gaseous HfMeCl2, name: dichloro(methyl)hafnium by binary-encounter-Bethe (BEB) theory on G0W0 levels//ωB97X-D3(BJ) (remark: not checked against measurements) -> rate coefficient for ionization by electron impact (Maxwell–Boltzmann distribution, k_BT_e = 2 eV) 5.9e-16 m³/s, rate coefficient for ionization by electron impact (Maxwell–Boltzmann distribution, k_BT_e = 3 eV) 4.1e-15 m³/s, rate coefficient for ionization by electron impact (Maxwell–Boltzmann distribution, k_BT_e = 5 eV) 2.4e-14 m³/s, rate coefficient for ionization by electron impact (Maxwell–Boltzmann distribution, k_BT_e = 10 eV) 1.2e-13 m³/s
gaseous Al(PH3), name: (phosphine)aluminium by binary-encounter-Bethe (BEB) theory on G0W0 levels//ωB97X-D3(BJ) (remark: not checked against measurements) -> rate coefficient for ionization by electron impact (Maxwell–Boltzmann distribution, k_BT_e = 2 eV) 3e-15 m³/s, rate coefficient for ionization by electron impact (Maxwell–Boltzmann distribution, k_BT_e = 3 eV) 1.1e-14 m³/s, rate coefficient for ionization by electron impact (Maxwell–Boltzmann distribution, k_BT_e = 5 eV) 3.9e-14 m³/s, rate coefficient for ionization by electron impact (Maxwell–Boltzmann distribution, k_BT_e = 10 eV) 1.2e-13 m³/s
gaseous MnBr(CO)5, name: bromopentacarbonylmanganese by binary-encounter-Bethe (BEB) theory on G0W0 levels//ωB97X-D3(BJ) (remark: not checked against measurements) -> rate coefficient for ionization by electron impact (Maxwell–Boltzmann distribution, k_BT_e = 2 eV) 6.6e-16 m³/s, rate coefficient for ionization by electron impact (Maxwell–Boltzmann distribution, k_BT_e = 3 eV) 4.5e-15 m³/s, rate coefficient for ionization by electron impact (Maxwell–Boltzmann distribution, k_BT_e = 5 eV) 2.7e-14 m³/s, rate coefficient for ionization by electron impact (Maxwell–Boltzmann distribution, k_BT_e = 10 eV) 1.4e-13 m³/s
gaseous Si(GeH3)Cl3, name: trichloro(germyl)silane by binary-encounter-Bethe (BEB) theory on G0W0 levels//ωB97X-D3(BJ) (remark: not checked against measurements) -> rate coefficient for ionization by electron impact (Maxwell–Boltzmann distribution, k_BT_e = 2 eV) 3.1e-16 m³/s, rate coefficient for ionization by electron impact (Maxwell–Boltzmann distribution, k_BT_e = 3 eV) 3.1e-15 m³/s, rate coefficient for ionization by electron impact (Maxwell–Boltzmann distribution, k_BT_e = 5 eV) 2.3e-14 m³/s, rate coefficient for ionization by electron impact (Maxwell–Boltzmann distribution, k_BT_e = 10 eV) 1.3e-13 m³/s
gaseous PtH, name: platinum monohydride by binary-encounter-Bethe (BEB) theory on G0W0 levels//ωB97X-D3(BJ) (remark: not checked against measurements) -> rate coefficient for ionization by electron impact (Maxwell–Boltzmann distribution, k_BT_e = 2 eV) 5.6e-16 m³/s, rate coefficient for ionization by electron impact (Maxwell–Boltzmann distribution, k_BT_e = 3 eV) 3.6e-15 m³/s, rate coefficient for ionization by electron impact (Maxwell–Boltzmann distribution, k_BT_e = 5 eV) 1.8e-14 m³/s, rate coefficient for ionization by electron impact (Maxwell–Boltzmann distribution, k_BT_e = 10 eV) 7.6e-14 m³/s
gaseous ZnMe(iBu), name: isobutyl(methyl)zinc by binary-encounter-Bethe (BEB) theory on G0W0 levels//ωB97X-D3(BJ) (remark: not checked against measurements) -> rate coefficient for ionization by electron impact (Maxwell–Boltzmann distribution, k_BT_e = 2 eV) 4.3e-16 m³/s, rate coefficient for ionization by electron impact (Maxwell–Boltzmann distribution, k_BT_e = 3 eV) 3.6e-15 m³/s, rate coefficient for ionization by electron impact (Maxwell–Boltzmann distribution, k_BT_e = 5 eV) 2.4e-14 m³/s, rate coefficient for ionization by electron impact (Maxwell–Boltzmann distribution, k_BT_e = 10 eV) 1.2e-13 m³/s
gaseous MgCp(vinyl), name: (cyclopentadienyl)(vinyl)magnesium by binary-encounter-Bethe (BEB) theory on G0W0 levels//ωB97X-D3(BJ) (remark: not checked against measurements) -> rate coefficient for ionization by electron impact (Maxwell–Boltzmann distribution, k_BT_e = 2 eV) 9e-16 m³/s, rate coefficient for ionization by electron impact (Maxwell–Boltzmann distribution, k_BT_e = 3 eV) 6.1e-15 m³/s, rate coefficient for ionization by electron impact (Maxwell–Boltzmann distribution, k_BT_e = 5 eV) 3.4e-14 m³/s, rate coefficient for ionization by electron impact (Maxwell–Boltzmann distribution, k_BT_e = 10 eV) 1.6e-13 m³/s
gaseous SiCpF, name: (cyclopentadienyl)fluorosilicon by binary-encounter-Bethe (BEB) theory on G0W0 levels//ωB97X-D3(BJ) (remark: not checked against measurements) -> rate coefficient for ionization by electron impact (Maxwell–Boltzmann distribution, k_BT_e = 2 eV) 5.8e-16 m³/s, rate coefficient for ionization by electron impact (Maxwell–Boltzmann distribution, k_BT_e = 3 eV) 4.1e-15 m³/s, rate coefficient for ionization by electron impact (Maxwell–Boltzmann distribution, k_BT_e = 5 eV) 2.4e-14 m³/s, rate coefficient for ionization by electron impact (Maxwell–Boltzmann distribution, k_BT_e = 10 eV) 1.2e-13 m³/s
gaseous triaz, name: the neutral radical of the 1,3-diisopropyltriazenido ligand by binary-encounter-Bethe (BEB) theory on G0W0 levels//ωB97X-D3(BJ) (remark: not checked against measurements) -> rate coefficient for ionization by electron impact (Maxwell–Boltzmann distribution, k_BT_e = 2 eV) 4.9e-16 m³/s, rate coefficient for ionization by electron impact (Maxwell–Boltzmann distribution, k_BT_e = 3 eV) 4e-15 m³/s, rate coefficient for ionization by electron impact (Maxwell–Boltzmann distribution, k_BT_e = 5 eV) 2.8e-14 m³/s, rate coefficient for ionization by electron impact (Maxwell–Boltzmann distribution, k_BT_e = 10 eV) 1.5e-13 m³/s
gaseous MeCp, name: methylcyclopentadienyl radical by binary-encounter-Bethe (BEB) theory on G0W0 levels//ωB97X-D3(BJ) (remark: not checked against measurements) -> rate coefficient for ionization by electron impact (Maxwell–Boltzmann distribution, k_BT_e = 2 eV) 6.5e-16 m³/s, rate coefficient for ionization by electron impact (Maxwell–Boltzmann distribution, k_BT_e = 3 eV) 4.1e-15 m³/s, rate coefficient for ionization by electron impact (Maxwell–Boltzmann distribution, k_BT_e = 5 eV) 2.3e-14 m³/s, rate coefficient for ionization by electron impact (Maxwell–Boltzmann distribution, k_BT_e = 10 eV) 1.1e-13 m³/s
gaseous Ni(CO)2(PF3), name: dicarbonyl(trifluorophosphine)nickel by binary-encounter-Bethe (BEB) theory on G0W0 levels//ωB97X-D3(BJ) (remark: not checked against measurements) -> rate coefficient for ionization by electron impact (Maxwell–Boltzmann distribution, k_BT_e = 2 eV) 3.9e-16 m³/s, rate coefficient for ionization by electron impact (Maxwell–Boltzmann distribution, k_BT_e = 3 eV) 2.5e-15 m³/s, rate coefficient for ionization by electron impact (Maxwell–Boltzmann distribution, k_BT_e = 5 eV) 1.5e-14 m³/s, rate coefficient for ionization by electron impact (Maxwell–Boltzmann distribution, k_BT_e = 10 eV) 8.4e-14 m³/s
gaseous FeOF, name: fluorooxoiron by binary-encounter-Bethe (BEB) theory on G0W0 levels//ωB97X-D3(BJ) (remark: not checked against measurements; a ground state's spin is unsure) -> rate coefficient for ionization by electron impact (Maxwell–Boltzmann distribution, k_BT_e = 2 eV) 6.9e-17 m³/s, rate coefficient for ionization by electron impact (Maxwell–Boltzmann distribution, k_BT_e = 3 eV) 7.3e-16 m³/s, rate coefficient for ionization by electron impact (Maxwell–Boltzmann distribution, k_BT_e = 5 eV) 5.8e-15 m³/s, rate coefficient for ionization by electron impact (Maxwell–Boltzmann distribution, k_BT_e = 10 eV) 3.4e-14 m³/s